Calculated properties

GdScCu4 (space group Pnnm) by DFT (r2SCAN) (remark: doubtful: it includes the strain energy of another functional's geometry) => relative energy E<sub>rel</sub> (reference: Pmna ordering) -1.787 meV/atom